SrZn$_{2}$Ti$_{2}$O$_{7}$ (space group Imm2)
functional: r2SCAN
3d orbital population per Zn atom (occupied states): 9.9
occupied Zn 3d band center relative to the valence band maximum: -4.76 eV
3d orbital population per Ti atom (occupied states): 2.0
occupied Ti 3d band center relative to the valence band maximum: -3.37 eV
2p orbital population per O atom (occupied states): 5.1
occupied O 2p band center relative to the valence band maximum: -2.65 eV

LaMnNi$_{3}$Al (space group P$\bar{6}$m2)
functional: r2SCAN
logarithmic derivative of the magnetic moment with respect to volume: 0.95
bulk modulus B: 108 GPa

Ba3O2Br2 (space group C2/m)
functional: HSE06
calculated E$_{g}$^dir: 4.05 eV
calculated band gap including spin-orbit coupling: 3.78 eV

FeNi$_{3}$ (space group R$\bar{3}$m)
functional: r2SCAN
logarithmic derivative of the magnetic moment with respect to volume: 0.59
bulk modulus B: 205 GPa

C16H12N6O6 (space group P21/c)
functional: r2SCAN+rVV10
hole mass along the a-axis: 1.3 m0
hole effective mass along the b axis: 7.5 m0

TeSe$_{2}$ (space group P1)
functional: r2SCAN+rVV10
B/G: 1.84
longitudinal sound velocity: 2.61 km/s
S-wave velocity V$_{S}$: 1.47 km/s
average sound speed v$_{avg}$: 1.63 km/s
θ$_{D}$: 158 K
minimum lattice thermal conductivity: 0.33 W m-1 K-1

La2ScSbO7 (space group Imma)
functional: r2SCAN
5d orbital population per La atom (occupied states): 1.1
occupied La 5d band center relative to the valence band maximum: -2.55 eV
4f orbital population per La atom (occupied states): 0.2
occupied La 4f band center relative to the valence band maximum: -1.63 eV
3d orbital population per Sc atom (occupied states): 1.1
occupied Sc 3d band center relative to the valence band maximum: -2.15 eV

InCl2F (space group Immm)
functional: HSE06
calculated band gap: 4.77 eV

BiInS$_{2}$ (space group P2)
functional: r2SCAN+rVV10
closest In–S contact distance: 2.57 Å
closest Bi–S contact distance: 2.72 Å

RbV$_{3}$O$_{8}$ (space group P2$_{1}$/m)
functional: r2SCAN
conduction-band effective mass along b: 1.9 m0
effective mass of electrons along the crystallographic a axis: 2.5 m0

Zr$_{2}$PN (space group P6$_{3}$/mmc)
functional: r2SCAN
average QTAIM charge of Zr: 1.79 e
average QTAIM charge of P: -1.63 e
average QTAIM charge of N: -1.96 e

Ca$_{4}$Pd$_{2}$Ga$_{3}$ (space group C2/m)
functional: r2SCAN
σ$_{abs}$/V for a small spherical nanoparticle in water at λ = 400–700 nm: 33 μm²/μm³
σ$_{abs}$/V for a small spherical nanoparticle in water at λ = 700–1350 nm: 5.2 μm²/μm³

YPtAuGa$_{2}$ (space group P4/nmm)
functional: r2SCAN
reflectivity (450 nm): 45 %
reflectivity (550 nm): 56 %
reflectivity (633 nm): 64 %
reflectivity (650 nm): 66 %

Rh2InSi (space group Pmmn)
functional: r2SCAN
σ$_{abs}$/V for a small spherical nanoparticle in water at λ = 400–700 nm: 18 μm²/μm³
σ$_{abs}$/V for a small spherical nanoparticle in water at λ = 700–1350 nm: 6.1 μm²/μm³

Sr3Bi4 (space group Cmcm)
functional: r2SCAN+rVV10
N_4d(E$_{F}$) of Sr in states/(eV·Sr atom): 0.16
N_6s(E$_{F}$) of Bi in states/(eV·Bi atom): 0.022
N_6p(E$_{F}$) of Bi in states/(eV·Bi atom): 0.31

BiCrF$_{6}$ (space group R$\bar{3}$)
functional: r2SCAN+U shifted to the HSE06 gap
direct optical absorption onset E$_{onset}$ at 1 μm⁻¹: 5.28 eV
calculated blueshift of the absorption onset from the bandgap: 0.40 eV
direct optical absorption onset E$_{onset}$ at 10 μm⁻¹: 6.64 eV
direct-transition absorption coefficient α(589 nm): 0.00 per μm
ideal solar cell efficiency η (thickness L = 0.5 μm, direct absorption): 0.0 %